First-principles data

crystal	system	method	remark	initial-state ΔBE(O 1s) vs. the O mean in the defect-free film [eV]	O 1s binding energy shift without final-state effects, relative to the same atom in the absence of the defect [eV]
amorphous In-Ga-Zn oxide (In:Ga:Zn = 1:4:1)	O atom (bonded to 2 Ga and 1 Zn; 2.67 Å from the defect) at interstitial H (charge -1; as H on metal; nearest metals Ga at 1.6 Å, Ga at 2.1 Å, In at 3.1 Å, Ga at 3.3 Å and Ga at 3.4 Å)	DFT-r2SCAN	not checked against measurements; a learned potential made the glass; usually not the lowest form at this charge; includes a lasting rearrangement of the glass; without the cell's charged background, about 0.2 eV higher per unit of positive charge; with the core hole its sign may differ	0.36	-0.06
amorphous indium zinc oxide with an atomic In:Zn ratio of 2:1	O atom (bonded to 3 In and 1 Zn; 3.57 Å from the defect) at an O vacancy (charge 0; the missing O was bonded to 1 In and 3 Zn; nearest metals Zn at 1.9 Å, In at 2.2 Å, Zn at 2.3 Å, Zn at 2.3 Å and In at 3.3 Å)	DFT-r2SCAN	not checked against measurements; a learned potential made the glass; includes a lasting rearrangement of the glass; with the core hole its sign may differ	0.01	-0.14
amorphous indium gallium oxide with an atomic In:Ga ratio of 3:1	O atom (bonded to 2 In and 1 Ga; 2.28 Å from the defect) at an O vacancy (charge +2; the missing O was bonded to 3 In and 1 Ga; nearest metals In at 2.0 Å, In at 2.0 Å, Ga at 2.2 Å, In at 2.6 Å and Ga at 3.7 Å)	DFT-r2SCAN	not checked against measurements; a learned potential made the glass; without the cell's charged background, about 0.2 eV higher per unit of positive charge; with the core hole its sign may differ	0.25	0.31
amorphous indium zinc oxide with an atomic In:Zn ratio of 1:2	O atom (bonded to 2 In and 2 Zn; 3.81 Å from the defect) at an O vacancy with one H 2.9 Å away (charge -1; as H on metal; the missing O was bonded to 1 In and 3 Zn; the metals nearest to the vacant site are Zn at 1.5 Å, Zn at 1.6 Å, Zn at 1.9 Å, In at 2.7 Å and In at 2.9 Å)	DFT-r2SCAN	not checked against measurements; a learned potential made the glass; metals trap two of the electrons, and in HSE06 such forms are almost never as stable as charge +1; without the cell's charged background, about 0.2 eV higher per unit of positive charge; with the core hole its sign may differ	-0.11	-0.24